Calculated properties

cyclo[C(CO)CHCHCHCH] adsorbed on Rh(100) by rev-vdW-DF2 -> change in zero-point vibrational energy (ZPVE) upon adsorption -0.02 eV, net Bader charge of the adsorbate -0.26 e, work function shift on adsorption at 1 adsorbate per 1.16 nm² -0.40 eV, highest harmonic wavenumber of the adsorbate 3105 1/cm
Al(Me-amd)(C2H5)2 adsorbed on Al-terminated Ni2Al3(10-11), Me-amd: N,N'-dimethylacetamidinate by rev-vdW-DF2 -> change in zero-point vibrational energy (ZPVE) upon adsorption 0.04 eV, net Bader charge of the adsorbate -1.69 e, work function shift on adsorption at 1 adsorbate per 1.93 nm² -0.14 eV, highest harmonic wavenumber of the adsorbate 3000 1/cm
AlCl2I adsorbed on the Al/Cu-terminated (101) surface of θ-CuAl2 by rev-vdW-DF2 -> change in zero-point vibrational energy (ZPVE) upon adsorption 0 eV, net Bader charge of the adsorbate -0.32 e, work function shift on adsorption at 1 adsorbate per 1.41 nm² 0.40 eV, highest harmonic wavenumber of the adsorbate 495 1/cm